Computed values

Crystal	Symmetry	Functional	Result
Mg2Pt5Si3	Cmc21	r2SCAN meta-GGA	mean Bader atomic volume of magnesium 5.4 Å^3; mean Bader atomic volume of platinum 22.0 Å^3; mean Bader atomic volume of silicon 10.5 Å^3
Ag3CrBr2F6	P-1, #2	r2SCAN+U	mean Bader atomic volume of silver 18.2 Å^3; mean Bader atomic volume of chromium 6.6 Å^3; mean Bader atomic volume of bromine 27.7 Å^3; mean Bader atomic volume of fluorine 13.9 Å^3
Dy5Ru19P12	P-62m, #189	r2SCAN meta-GGA	mean Bader atomic volume of dysprosium 14.9 Å^3; mean Bader atomic volume of ruthenium 15.4 Å^3; mean Bader atomic volume of phosphorus 13.6 Å^3
RbBaZnF6	Imma, #74	r2SCAN meta-GGA	mean Bader atomic volume of rubidium 28.0 Å^3; mean Bader atomic volume of barium 24.5 Å^3; mean Bader atomic volume of zinc 7.4 Å^3; mean Bader atomic volume of fluorine 16.5 Å^3